Simulation summary

With r²SCAN linear response, we obtain for IrGa2O6 [C2] (transition: Néel) a Curie-Weiss temperature from linear response of -352 K. Calculations on LiSr6Cu2O9 [Immm] with r²SCAN linear response yield a Curie-Weiss temperature from linear response of 185 K.